First-principles data

Formula; Symmetry; Method; Bandgap (r2SCAN, SOC not included) [eV]
SrYb(OH)2Cl2; P3m1, trigonal; r²SCAN; 0.26
K2TlInBr6; R3, rhombohedral; r²SCAN; 2.55
RbCuBr6; P-1; r²SCAN; 0.15
Cs3SrGe2Cl9; P-3m1, trigonal; r²SCAN; 2.79